Task: estimate the r²SCAN + T-matrix result for Sb on Si's site in 4H-SiC in P63mc (4H polytype, hexagonal (h) Si site, charge +1) (remark: not checked against measurements; the defect's scattering is probably a little low; a charged defect's resonance can depend on the cell's size).
Answer: f_res,min from the phonon scattering phase shifts, sharp or broad resonance 5.0 THz